| formula | space group | case | functional | remark | result | expt. |
|---|---|---|---|---|---|---|
| LuFeNO | P4/mmm | - | r²SCAN+rVV10 | - | V/N 12 Å³/atom | - |
| Na2CuSbS4 | I-42m | - | r2SCAN | doubtful | orientationally averaged effective hole mass (harmonic average) 0.963 m₀ | - |
| ilmenite-type ZnSiO₃ | - | - | LDA+U | - | mean high-frequency relative permittivity 3.701; static refractive index n(0) averaged over directions 1.924; linear birefringence (e-ray index minus o-ray index) 0.032 | ZnSiO3 (amorphous): refractive index 1.65 (at 589 nm) |
| Co₃FeCa₂Si₂P₂ | C2, #5 | (001) plane strained biaxially by -1.2% | PET-MAD-S 1.6 (machine-learned potential) | - | strain-induced change in total energy 3.526 meV per atom; average in-plane stress (tensile positive) -3.390 GPa | - |